Computed values

[r2SCAN] B2CDyRh2 (I4/mmm, no. 139): R at λ = 450 nm = 52 %, R at λ = 550 nm = 50 %, R at λ = 633 nm = 49 %, R at λ = 650 nm = 49 %
[r2SCAN] Ni5SbSc (P4/mmm, no. 123): R at λ = 450 nm = 57 %, R at λ = 550 nm = 62 %, R at λ = 633 nm = 68 %, R at λ = 650 nm = 68 %
[r2SCAN] Cr8HfTa3 (P3m1, no. 156): R at λ = 450 nm = 65 %, R at λ = 550 nm = 62 %, R at λ = 633 nm = 61 %, R at λ = 650 nm = 61 %
[r2SCAN] AgAu6Ca3Ge4 (Imm2, no. 44): R at λ = 450 nm = 52 %, R at λ = 550 nm = 52 %, R at λ = 633 nm = 55 %, R at λ = 650 nm = 56 %
[r2SCAN] BaBi2Ni2 (I4/mmm, no. 139): R at λ = 450 nm = 33 %, R at λ = 550 nm = 37 %, R at λ = 633 nm = 44 %, R at λ = 650 nm = 45 %
[r2SCAN] Sc2Se4Zr (C2/m, no. 12): R at λ = 450 nm = 28 %, R at λ = 550 nm = 20 %, R at λ = 633 nm = 23 %, R at λ = 650 nm = 25 %
[r2SCAN] Cu2SiSe3 (Imm2): R at λ = 450 nm = 31 %, R at λ = 550 nm = 31 %, R at λ = 633 nm = 28 %, R at λ = 650 nm = 27 %
[r2SCAN] Ba2Rh3Sn (R-3m, no. 166): R at λ = 450 nm = 45 %, R at λ = 550 nm = 51 %, R at λ = 633 nm = 57 %, R at λ = 650 nm = 57 %
[r2SCAN] Cu6P2Sr (P4/mmm, no. 123): R at λ = 450 nm = 40 %, R at λ = 550 nm = 46 %, R at λ = 633 nm = 50 %, R at λ = 650 nm = 50 %
[r2SCAN] Pt6SnTe2 (I4mm): R at λ = 450 nm = 53 %, R at λ = 550 nm = 60 %, R at λ = 633 nm = 60 %, R at λ = 650 nm = 58 %
[r2SCAN] Ti8Ga2C3N3 (P-3m1): R at λ = 450 nm = 47 %, R at λ = 550 nm = 54 %, R at λ = 633 nm = 61 %, R at λ = 650 nm = 60 %
[r2SCAN] Sr3Ni4As4 (Immm): R at λ = 450 nm = 36 %, R at λ = 550 nm = 44 %, R at λ = 633 nm = 43 %, R at λ = 650 nm = 45 %
[r2SCAN] CaCu6In6 (Immm): R at λ = 450 nm = 66 %, R at λ = 550 nm = 68 %, R at λ = 633 nm = 68 %, R at λ = 650 nm = 67 %
[r2SCAN] CTi3 (Immm, no. 71): R at λ = 450 nm = 45 %, R at λ = 550 nm = 47 %, R at λ = 633 nm = 48 %, R at λ = 650 nm = 48 %
[r2SCAN] AgCuPd2 (R3m, no. 160): R at λ = 450 nm = 57 %, R at λ = 550 nm = 60 %, R at λ = 633 nm = 62 %, R at λ = 650 nm = 62 %
[r2SCAN] Co2Mn (I4/mmm, no. 139): R at λ = 450 nm = 51 %, R at λ = 550 nm = 53 %, R at λ = 633 nm = 58 %, R at λ = 650 nm = 58 %